Computed values

crystal; symmetry; system; functional; remark; result
monoclinic HfO2; P21/c; interstitial Rh, net spin 1 μB at charge 0 and 0 μB at charge -1; DFT (r2SCAN); "one charge is never the lowest (negative U); one vibration describes it poorly; such values missed their lab check"; "electron–phonon coupling strength (Huang–Rhys factor) in charge state 0, from the geometry of charge state -1 59; effective phonon energy ħΩ in charge state 0, along the 0/-1 configuration coordinate 16 meV; electron–phonon coupling strength (Huang–Rhys factor) in charge state -1, from the geometry of charge state 0 77; effective phonon energy ħΩ in charge state -1, along the 0/-1 configuration coordinate 19 meV"
β-gallium sesquioxide; #12; complex of an O monovacancy and a H interstitial defect, O site surrounded by 3 Ga atoms averaging 1.91 Å away, m_tot(q = +3) = 0 μB, m_tot(q = +2) = 1 μB, q = +3 not in its ground-state configuration; hybrid DFT (HSE06); "it has rearranged away from the named sites; one charge is never the lowest (negative U); the pair isn't bound at some charges; one vibration describes it poorly; such values missed their lab check"; "electron–phonon coupling strength (Huang–Rhys factor) in charge state +3, from the geometry of charge state +2 66; effective phonon energy ħΩ in charge state +3, along the +3/+2 configuration coordinate 24 meV; effective phonon energy ħΩ in charge state +2, along the +3/+2 configuration coordinate 29 meV"
alpha-quartz silicon(IV) oxide; -; C interstitial defect, N↑ − N↓ equivalent to 0 μB at q = +2 and 1 μB at q = +1; DD-r2SCAN; "the same atoms are lower as another defect; one charge is never the lowest (negative U); one vibration describes it poorly; such values missed their lab check"; "electron–phonon coupling strength (Huang–Rhys factor) in charge state +2, from the geometry of charge state +1 74; effective phonon energy ħΩ in charge state +2, along the +2/+1 configuration coordinate 59 meV; electron–phonon coupling strength (Huang–Rhys factor) in charge state +1, from the geometry of charge state +2 46; effective phonon energy ħΩ in charge state +1, along the +2/+1 configuration coordinate 48 meV"
beta-trisilicon tetranitride; -; C interstitial defect, total magnetic moment 1 μB for q = -1 and 0 μB for q = -2, metastable configuration at q = -2; DD-r2SCAN; "one vibration describes it poorly; such values missed their lab check"; "electron–phonon coupling strength (Huang–Rhys factor) in charge state -1, from the geometry of charge state -2 41; effective phonon energy ħΩ in charge state -1, along the -1/-2 configuration coordinate 42 meV; electron–phonon coupling strength (Huang–Rhys factor) in charge state -2, from the geometry of charge state -1 30; effective phonon energy ħΩ in charge state -2, along the -1/-2 configuration coordinate 31 meV; emission bandwidth at 0 K for electron capture by a center of charge -1 0.44 eV; luminescence band width at 0 K for capture of a hole by the defect with charge -2 0.56 eV"
sapphire (aluminum(III) oxide); -; Os replacing Al, N↑ − N↓ equivalent to 1 μB at q = -2 and 0 μB at q = -3; DFT (r2SCAN); "one charge is never the lowest (negative U); one vibration describes it poorly; such values missed their lab check"; "electron–phonon coupling strength (Huang–Rhys factor) in charge state -2, from the geometry of charge state -3 62; effective phonon energy ħΩ in charge state -2, along the -2/-3 configuration coordinate 38 meV; effective phonon energy ħΩ in charge state -3, along the -2/-3 configuration coordinate 47 meV"
indium gallium zinc oxide (InGaZnO4); #10; P replacing O, with an ordered cation distribution, O site with local environment 2 Ga + 2 Zn, mean neighbour distance 2.03 Å, net spin moment 0 μB when the charge is +1 and 1 μB when it is 0, in a metastable geometry when it is +1; HISS; "one charge is never the lowest (negative U); one vibration describes it poorly; from an extrapolated curve; such values missed their lab check"; electron–phonon coupling strength (Huang–Rhys factor) in charge state 0, from the geometry of charge state +1 120
diamond cubic Si; Fd-3m; interstitial Au, net spin 1 μB at charge 0 and 0 μB at charge -1, in a metastable form at charge 0; DD-r2SCAN; "one charge is never the lowest (negative U); one vibration describes it poorly; from an extrapolated curve; such values missed their lab check"; electron–phonon coupling strength (Huang–Rhys factor) in charge state -1, from the geometry of charge state 0 62
m-zirconium(IV) oxide; -; Zr monovacancy, N↑ − N↓ equivalent to 0 μB at q = 0 and 1 μB at q = -1; DD-r2SCAN; "a lower electronic state was found; one vibration describes it poorly; such values missed their lab check"; "electron–phonon coupling strength (Huang–Rhys factor) in charge state 0, from the geometry of charge state -1 34; effective phonon energy ħΩ in charge state 0, along the 0/-1 configuration coordinate 70 meV; effective phonon energy ħΩ in charge state -1, along the 0/-1 configuration coordinate 31 meV"